Relaxed structures from a DFT study of N on O's site next to Si on Y's site in Y2O3 (Ia-3)

They can include metastable forms, forms that only their symmetry keeps from distorting, and reference structures, such as a clean host or a free molecule. Many lattices were held, and may come from another functional. Learned potentials proposed many of the starting structures, and made any amorphous part.

A supercell with the defect (1 N, 47 O, 1 Si and 31 Y atoms, charge -2), relaxed in r2SCAN:
80
Lattice="0 10.6089 0 0 0 -10.6089 -10.6089 0 0" pbc="T T T"
Y -2.64 2.326 -10.588
Y -7.96 8.316 -10.588
Y -5.282 0.019 -10.544
O -3.843 3.94 -9.578
O -9.111 6.675 -9.634
O -1.534 9.233 -9.603
O -6.826 1.339 -9.505
O -4.262 6.811 -9.266
O -1.042 1.473 -9.224
O -9.6 3.793 -9.237
O -6.712 4.206 -9.185
O -1.421 6.321 -9.177
O -6.344 9.109 -9.154
O -3.925 1.086 -9.071
O -9.232 9.561 -9.102
Y -5.348 2.663 -8.284
Y -0.024 7.909 -8.325
Y -3.007 5.297 -7.97
Y -8.337 5.325 -7.93
Y -7.611 10.554 -7.904
Y -2.318 10.597 -7.937
Y -0.001 2.631 -7.599
Y -5.31 7.891 -7.602
O -6.498 6.135 -7.086
O -9.832 6.569 -6.879
O -9.206 1.029 -6.804
O -1.426 4.198 -6.826
O -3.961 9.57 -6.766
O -4.307 3.807 -6.683
O -1.057 9.108 -6.727
O -6.346 1.407 -6.641
O -1.486 1.341 -6.339
O -9.107 3.871 -6.341
O -3.787 6.681 -6.347
O -6.835 9.018 -6.217
Y -5.389 5.343 -5.39
Y -7.943 2.307 -5.287
Y -2.667 2.978 -5.319
Y -10.587 5.303 -5.314
Y -2.607 8.298 -5.317
Y -10.519 10.508 -5.321
Y -5.31 10.568 -5.153
Si -7.324 8.582 -4.621
N -8.961 9.032 -4.39
O -6.808 3.997 -4.277
O -1.522 6.674 -4.292
O -3.794 1.372 -4.204
O -6.659 7.024 -4.192
O -9.54 1.448 -3.935
O -1.1 3.745 -3.933
O -3.951 4.309 -3.858
O -4.103 9.094 -3.892
O -1.303 9.573 -3.812
O -6.654 1.209 -3.748
O -9.49 6.053 -3.576
Y -5.278 2.725 -2.968
Y -10.529 7.896 -3.046
Y -7.694 5.334 -2.703
Y -2.315 5.32 -2.692
Y -8.2 10.546 -2.697
Y -2.934 0.003 -2.638
Y -5.395 8.112 -2.367
Y -10.591 2.63 -2.331
O -3.984 6.37 -1.561
O -1.361 1.052 -1.474
O -9.213 4.196 -1.464
O -6.365 3.844 -1.391
O -1.078 6.798 -1.392
O -9.545 9.089 -1.377
O -4.242 1.519 -1.34
O -6.673 9.639 -1.327
O -1.503 3.922 -1.063
O -6.825 6.737 -1.14
O -3.844 9.258 -1.053
O -9.113 1.346 -1.042
Y -2.677 7.606 -0.051
Y -7.972 2.975 -0.001
Y -5.35 5.334 -0.025
Y -0.002 5.298 -0.034
Y -10.59 10.594 -0.014

A supercell with the defect (1 N, 47 O, 1 Si and 31 Y atoms, charge -2), relaxed in HSE06:
80
Lattice="0 10.6089 0 0 0 -10.6089 -10.6089 0 0" pbc="T T T"
Y -2.642 2.322 -10.59
Y -7.964 8.318 -10.586
Y -5.284 0.017 -10.544
O -3.844 3.938 -9.576
O -9.117 6.677 -9.63
O -1.535 9.234 -9.597
O -6.822 1.342 -9.507
O -4.26 6.809 -9.265
O -1.046 1.475 -9.226
O -9.591 3.794 -9.237
O -6.708 4.202 -9.196
O -1.424 6.325 -9.182
O -3.926 1.083 -9.075
O -6.349 9.112 -9.145
O -9.233 9.561 -9.104
Y -5.346 2.663 -8.291
Y -0.027 7.908 -8.327
Y -3.009 5.296 -7.972
Y -8.341 5.324 -7.932
Y -7.611 10.56 -7.908
Y -2.315 10.597 -7.935
Y -0.002 2.633 -7.597
Y -5.312 7.886 -7.598
O -6.494 6.126 -7.093
O -9.838 6.56 -6.891
O -9.207 1.03 -6.802
O -1.427 4.197 -6.825
O -3.958 9.566 -6.761
O -4.301 3.804 -6.686
O -1.058 9.111 -6.724
O -6.352 1.405 -6.643
O -1.481 1.345 -6.344
O -9.109 3.871 -6.343
O -3.79 6.678 -6.349
O -6.832 9.024 -6.209
Y -5.388 5.335 -5.401
Y -7.947 2.304 -5.287
Y -2.663 2.981 -5.317
Y -10.586 5.307 -5.316
Y -2.61 8.3 -5.314
Y -10.519 10.509 -5.318
Y -5.311 10.569 -5.151
Si -7.324 8.586 -4.616
N -8.96 9.038 -4.378
O -6.807 4 -4.275
O -1.522 6.675 -4.287
O -3.797 1.372 -4.205
O -6.653 7.033 -4.19
O -9.54 1.446 -3.934
O -1.098 3.746 -3.932
O -3.948 4.301 -3.861
O -4.104 9.098 -3.891
O -6.656 1.215 -3.751
O -1.307 9.573 -3.816
O -9.489 6.06 -3.58
Y -5.281 2.726 -2.973
Y -10.529 7.896 -3.046
Y -7.699 5.337 -2.704
Y -2.311 5.319 -2.691
Y -8.198 10.544 -2.698
Y -2.94 0.004 -2.64
Y -5.396 8.116 -2.363
Y -10.591 2.628 -2.326
O -3.977 6.368 -1.557
O -1.365 1.052 -1.473
O -9.215 4.198 -1.463
O -6.364 3.848 -1.395
O -1.079 6.793 -1.39
O -9.546 9.09 -1.373
O -4.244 1.517 -1.342
O -6.674 9.632 -1.321
O -1.499 3.92 -1.061
O -6.824 6.736 -1.139
O -3.85 9.258 -1.055
O -9.121 1.351 -1.041
Y -2.678 7.604 -0.051
Y -7.972 2.981 -0.005
Y -5.349 5.333 -0.029
Y -0.004 5.298 -0.032
Y -10.591 10.595 -0.014

A supercell with the defect (1 N, 47 O, 1 Si and 31 Y atoms, charge -2), relaxed in PBEsol:
80
Lattice="0 10.6089 0 0 0 -10.6089 -10.6089 0 0" pbc="T T T"
Y -2.642 2.318 -10.59
Y -7.962 8.32 -10.589
Y -5.283 0.017 -10.547
O -3.846 3.937 -9.577
O -9.121 6.679 -9.63
O -1.53 9.231 -9.599
O -6.817 1.341 -9.506
O -4.26 6.8 -9.263
O -1.045 1.471 -9.225
O -9.591 3.8 -9.235
O -6.708 4.2 -9.19
O -1.424 6.323 -9.181
O -6.346 9.116 -9.153
O -3.922 1.086 -9.081
O -9.229 9.561 -9.109
Y -5.344 2.663 -8.293
Y -0.028 7.909 -8.332
Y -3.011 5.295 -7.97
Y -8.347 5.323 -7.931
Y -7.607 10.562 -7.91
Y -2.311 10.597 -7.937
Y -0.003 2.632 -7.593
Y -5.309 7.889 -7.601
O -6.5 6.136 -7.085
O -9.846 6.556 -6.89
O -9.205 1.032 -6.798
O -1.428 4.193 -6.818
O -3.955 9.566 -6.764
O -4.302 3.812 -6.686
O -1.057 9.115 -6.726
O -6.351 1.41 -6.646
O -1.48 1.345 -6.343
O -9.115 3.872 -6.342
O -3.792 6.68 -6.35
O -6.825 9.031 -6.222
Y -5.387 5.337 -5.399
Y -7.946 2.301 -5.289
Y -2.665 2.984 -5.316
Y -10.589 5.304 -5.312
Y -2.609 8.305 -5.316
Y -10.521 10.513 -5.317
Y -5.307 10.572 -5.158
Si -7.317 8.59 -4.61
N -8.967 9.046 -4.376
O -6.803 3.996 -4.273
O -1.519 6.676 -4.284
O -3.801 1.375 -4.201
O -6.646 7.019 -4.18
O -9.537 1.448 -3.931
O -1.104 3.75 -3.929
O -3.949 4.301 -3.861
O -4.106 9.105 -3.893
O -6.656 1.207 -3.759
O -1.307 9.573 -3.819
O -9.483 6.066 -3.584
Y -5.282 2.724 -2.976
Y -10.532 7.897 -3.046
Y -7.69 5.336 -2.703
Y -2.31 5.317 -2.69
Y -8.204 10.55 -2.696
Y -2.944 0.005 -2.639
Y -5.392 8.113 -2.357
Y -10.592 2.629 -2.322
O -3.976 6.368 -1.55
O -1.365 1.053 -1.47
O -9.214 4.196 -1.463
O -6.368 3.845 -1.393
O -1.081 6.788 -1.391
O -9.543 9.096 -1.376
O -4.242 1.51 -1.343
O -6.675 9.631 -1.328
O -1.494 3.918 -1.062
O -6.818 6.735 -1.14
O -3.85 9.255 -1.057
O -9.123 1.352 -1.039
Y -7.972 2.983 -0.002
Y -5.348 5.33 -0.027
Y -0.003 5.297 -0.032
Y -2.678 7.599 -0.05
Y -10.591 10.595 -0.013

A supercell with the defect (1 N, 47 O, 1 Si and 31 Y atoms, charge -2), relaxed in RPBE:
80
Lattice="0 10.6089 0 0 0 -10.6089 -10.6089 0 0" pbc="T T T"
Y -2.64 2.326 -10.588
Y -7.96 8.315 -10.588
Y -5.28 0.017 -10.546
O -3.837 3.943 -9.584
O -9.104 6.672 -9.633
O -1.544 9.237 -9.605
O -6.831 1.335 -9.509
O -4.264 6.815 -9.27
O -1.037 1.483 -9.228
O -9.6 3.789 -9.238
O -6.71 4.206 -9.178
O -1.414 6.317 -9.164
O -6.339 9.102 -9.161
O -3.927 1.082 -9.065
O -9.234 9.566 -9.095
Y -5.348 2.662 -8.283
Y -0.019 7.909 -8.32
Y -3.005 5.295 -7.969
Y -8.334 5.331 -7.924
Y -7.61 10.554 -7.907
Y -2.319 10.598 -7.936
Y 0.001 2.633 -7.599
Y -5.307 7.89 -7.604
O -6.494 6.133 -7.086
O -9.804 6.601 -6.855
O -9.207 1.026 -6.811
O -1.42 4.203 -6.831
O -3.966 9.576 -6.775
O -4.307 3.797 -6.678
O -1.053 9.103 -6.724
O -6.342 1.415 -6.638
O -1.49 1.339 -6.335
O -9.1 3.88 -6.337
O -3.778 6.677 -6.343
O -6.851 9.017 -6.235
Y -5.386 5.341 -5.389
Y -7.943 2.307 -5.287
Y -2.663 2.976 -5.318
Y -10.581 5.311 -5.315
Y -2.608 8.298 -5.318
Y -10.518 10.507 -5.321
Y -5.314 10.566 -5.154
Si -7.327 8.585 -4.618
N -8.976 9.033 -4.39
O -6.813 3.997 -4.279
O -1.528 6.672 -4.295
O -3.791 1.366 -4.209
O -6.652 7.016 -4.19
O -9.545 1.456 -3.939
O -1.094 3.737 -3.935
O -3.952 4.31 -3.85
O -4.11 9.082 -3.897
O -1.303 9.581 -3.805
O -6.655 1.203 -3.74
O -9.487 6.057 -3.576
Y -5.277 2.723 -2.966
Y -10.53 7.898 -3.045
Y -7.694 5.332 -2.703
Y -2.315 5.319 -2.69
Y -8.205 10.543 -2.701
Y -2.937 0.001 -2.64
Y -5.399 8.107 -2.37
Y -10.591 2.628 -2.332
O -3.989 6.363 -1.572
O -1.361 1.047 -1.481
O -9.214 4.195 -1.47
O -6.361 3.832 -1.386
O -1.076 6.804 -1.387
O -9.553 9.08 -1.373
O -4.248 1.523 -1.338
O -6.672 9.641 -1.338
O -1.507 3.925 -1.057
O -6.833 6.731 -1.135
O -3.841 9.256 -1.052
O -9.109 1.34 -1.037
Y -2.677 7.607 -0.051
Y -7.973 2.972 0.001
Y -5.351 5.332 -0.026
Y 0 5.298 -0.033
Y -10.591 10.593 -0.013
